crystal, system, functional, remark, "core-level C 1s binding energy (from the vacuum level of the adsorbate-free surface, calibrated to one measured line) [eV]"
(101) surface of α-cristobalite SiO2 with a single-silanol density of 4.9 nm⁻², "C atom (in C10H23MoN3; bonded to 2 H and N) of the adsorbed product of the step O-Mo(NtBu)2(NMe2)* + O → O-Mo(NtBu)2(NMeCH2)* + OH (earlier: Mo(NtBu)2(NMe2)2 binds at O-H and loses NMe2 as HNMe2), coverage 0.61 per nm²", PBEsol ΔSCF on r²SCAN+rVV10 geometries, "its lab check passed, but had no case like this; the product may have lower forms; less sure, as electrons probably drifted into a level that the hole pulls down", 290.65